Simulation summary

Calculations on BaSb in P-62m with r²SCAN+rVV10 yield a ∂Eg/∂p of 5.8 meV/GPa, a computed volume deformation potential of the band gap aV of -0.18 eV, a computed derivative of the smallest direct gap with respect to ln V of 0.23 eV and a hydrostatic bulk modulus of 31.3 GPa.